interstitial H in the near-interface region of a pseudomorphic Al0.5Ga0.5N/GaN(0001) heterostructure, 2.4 Å into the Al0.5Ga0.5N from interface 1, the Ga face, (0001), of GaN against Al0.5Ga0.5N, bonded to 1 N at charge +1, bonded to 1 Al + 2 Ga at charge -1 / HISS (remark: one site in one model; a metastable level in HSE06; the same calculation in HSE06 missed its lab check) / transition level above valence band of GaN (0/-1) 2.25 eV
amorphous In-Ga-O with In:Ga = 1:2, O atom (neighbours Ga at 1.85 Å (which has 4 O), Ga at 1.97 Å (4 O), Ga at 2.35 Å (5 O), In at 2.42 Å (6 O); 2.65 Å from the defect) at an O vacancy (charge +1; the missing O was bonded to 1 In and 2 Ga; nearest metals Ga at 2.0 Å, In at 2.0 Å, Ga at 2.5 Å, Ga at 3.0 Å and Ga at 3.4 Å) / LAK on r2SCAN geometries (remark: not checked against measurements; a learned potential made the glass; this form is never the stable one in HSE06) / isotropic ¹⁷O hyperfine coupling -41.6 MHz / principal ¹⁷O hyperfine value (smallest in size) -32.7 MHz / principal ¹⁷O hyperfine value (middle in size) -32.8 MHz / principal ¹⁷O hyperfine value (largest in size) -59.1 MHz
CHNH* → CH* + NH* on the Al/Cu-terminated η2-CuAl(001) surface, indexed with b < c < a / rev-vdW-DF2 / C-N distance in the transition state (breaking bond) 2.65 Å / magnitude of the transition state's imaginary frequency (rigid slab) 230 cm-1 / net Bader charge on the adsorbate in the transition state -2.38 e / zero-point correction to the forward barrier -0.14 eV
wurtzite AlN, calcium–hafnium defect pair (Ca_Al–Hf_Al), charge +1, spin 1/2, about C1 symmetry, nucleus: Al with 4 N at 1.85 to 1.90 Å, 1.9 Å from the atom with the most spin, the lower in isotropic coupling's size of 2 such / PBEsol on HSE06 geometries (remark: the isotropic part lacks core polarization) / isotropic ²⁷Al hyperfine coupling a -18.5 MHz / axial ²⁷Al hyperfine coupling b (A∥ = a + 2b) 0.46 MHz
cubic Sc2O3 [No. 206], aluminum–vacancy defect pair (Al_Sc–V_Sc), most stable configuration on the diffusion path / HSE06 (remark: a rival form or path lies close; the pair may not be bound; not checked against measurements) / lowest principal value of the elastic dipole (positive if it expands the crystal) (charge -3, Fermi level at the valence band top) 1.0 eV / middle principal value of the elastic dipole (positive if it expands the crystal) (charge -3, Fermi level at the valence band top) 2.2 eV / highest principal value of the elastic dipole (positive if it expands the crystal) (charge -3, Fermi level at the valence band top) 7.1 eV
amorphous Ga-Zn-O with Ga:Zn = 5:1, O atom (bonded to 1 Ga and 2 Zn; to 2 Ga and 2 Zn without the defect; 2.59 Å from the defect) at an O vacancy with one H 3.9 Å away (charge -1; as H on metal; the missing O was bonded to 2 Ga and 2 Zn; the metals nearest to the vacant site are Ga at 1.4 Å, Ga at 1.7 Å, Ga at 2.1 Å, Ga at 3.0 Å and Ga at 3.6 Å) / HSE06 on r2SCAN geometries (remark: such values missed their lab check; a learned potential made the glass; metals trap two of the electrons) / quadrupole coupling C_Q of ¹⁷O 5.24 MHz
bare Ge(100) in the p(2×2) buckled-dimer reconstruction, Mo atom (in MoO2; bonded to 2 O, and to 2 Ge of the surface) of the adsorbed product of the step MoO2Cl* → MoO2* + Cl* (earlier: MoO2Cl2 dissociates at its bond to Cl), coverage = 0.78/nm2 / r2SCAN ΔSCF on r2SCAN+rVV10 geometries (remark: not checked against measurements; the product may have lower forms; less sure, as electrons probably drifted into a level that the hole pulls down; less sure for a transition metal in a compound) / core-level Mo 3d5/2 binding-energy shift (relative to Mo bonded to 2 O and 2 Cl in gaseous MoO2Cl2) -5.94 eV / final-state (screening) part of the Mo 3d5/2 shift (relative to Mo bonded to 2 O and 2 Cl in gaseous MoO2Cl2) -3.26 eV
wurtzite GaN [P63mc], interstitial Rh, charge -1, atom: N with 3 Ga at 1.85 to 1.95 Å and 1 Rh at 2.08 Å, 2.1 Å from the defect / PBEsol ΔSCF on r2SCAN geometries (remark: such values missed their lab check) / core-level N 1s binding-energy shift (relative to the perfect crystal) -1.34 eV
SiGe (F-43m) with Cd on 1.56% of the Si sites (3.7×10²⁰ cm⁻³), ordered alloy, periodic array of neutral dopants, at the undoped r2SCAN lattice, no spin-orbit coupling / r²SCAN (remark: not checked against measurements; its carriers are neither clearly free nor bound; the valence band edge is ill-defined) / theoretical mean energy of the impurity band in the gap (above the valence band edge) 0.13 eV / theoretical bottom of the impurity band in the gap (above the valence band edge) 0.04 eV / theoretical top of the impurity band in the gap (above the valence band edge) 0.28 eV / filling of the impurity band in the gap 32 % / share on Cd of the impurity band in the gap 11 % / share on Cd's neighbors of the impurity band in the gap 27 %
bare β-Si3N4 (0001) surface, C atom (bonded to 3 H and N; C-N 1.44 Å; one of 2 alike) of intact adsorbed Ti(NMe2)4, coverage = 0.67/nm2 / r2SCAN+rVV10 (remark: the surface is metastable, as it has a lower form; at best metastable, as a reacted form is lower) / shortest bond length C-H 1.09 Å / longest bond length C-H 1.10 Å / height above the adsorbate-free surface's top heavy atom 4.7 Å
α-quartz SiO2, carbon–lithium defect pair (C_O–Li_i), net spin moment: 0 μB for charge +3, 1 μB for charge +2 / HSE06 (remark: the same atoms are lower as another defect; one charge is never the lowest (negative U); the pair isn't bound at some charges; an unsure charge correction; such values missed their lab check) / emission width at 0 K (electron capture at charge +3) 0.77 eV
Al(CH3)BrCl* → Al(CH3)Cl* + Br* step on Al-terminated D0₂₃-ZrAl3(110) / optB88-vdW//rev-vdW-DF2 (remark: this method puts whole depositions too far uphill) / reaction energy (each species adsorbed separately) -0.03 eV
the reaction CH3CHCH2N(CH3)CH3* → CH3CHCHN(CH3)CH3* + H* on Al/Cu-terminated θ-CuAl2(101) / RPBE//rev-vdW-DF2 (remark: not checked against measurements) / reaction energy (each species adsorbed separately) 0.21 eV
bare Ni(111), ordered monolayer of the alkyne C14H26 (R-C≡CH → RCC* + ½ H2, R = dodecyl), 4.81 molecules per nm², 1 per cell / rev-vdW-DF2 / number of gauche bonds in the tails 0 per cell / mean number of bonds to the surface 6 per molecule / mean bond length from the molecule's C to the surface's Ni 1.98 Å
ordered Ga0.5Al0.5Sb [No. 115], cobalt replacing aluminum, ordered alloy, under the most favorable growth conditions for the defect, Δμ_Co = -0.6 eV and Δμ_Al = -0.47 eV relative to the elemental phases / r2SCAN+rVV10 with HSE06 band edges (remark: not checked against measurements) / formation energy with Fermi level at valence band top (charge 0) 2.07 eV / formation energy with Fermi level at valence band top (charge -1) 2.18 eV / formation energy with Fermi level at valence band top (charge -2) 3.43 eV / formation energy with Fermi level in mid gap 1.63 eV
vanadium aluminum carbide (V2AlC) [No. 194], O bound to the V vacancy / r2SCAN+rVV10 on rescaled r2SCAN geometries (remark: not checked against measurements) / log10 of the vacancies per host atom needed to trap half of the O (100 °C) -5.7 / log10 of the vacancies per host atom needed to trap half of the O (400 °C) -3.4 / log10 of the vacancies per host atom needed to trap half of the O (800 °C) -2.4